Computed values

- amorphous HfO2 on monolayer WS2, Hf atom (bonded to 6 O at 2.02 to 2.46 Å; 2.1 Å from the defect's centre; 2.0 Å into the amorphous HfO2 from the interface) at an O dangling bond (backed by one Hf) (charge -1; 2.0 Å into the amorphous HfO2 from the interface) in a stack: PBEsol ΔSCF on HSE06+D3(BJ) geometries (remark: atoms' shifts narrowly missed their lab check; one small model of the interface; the frozen core made Hf's shifts 21% too large in test molecules) ΔBE(Hf 4f) vs. the interior mean of defect-free amorphous HfO2 -0.35 eV, initial-state term of the Hf 4f XPS chemical shift, measured from the mean peak position within the amorphous HfO2 layer of the model without the defect -0.33 eV, core-hole relaxation contribution to the Hf 4f chemical shift vs. the defect-free a-HfO2 interior average -0.02 eV
- bare (0001)-oriented Ru, band of the up-and-down vibration of H bonded to three Ru (one mode per cell) at the reacting site after the step SiHMe3 → SiMe3* + H*, cell covering 1.0 square nanometres: PBEsol (remark: such values missed their lab check in r2SCAN+rVV10; the product may have lower forms) harmonic vibrational frequency 1194 cm-1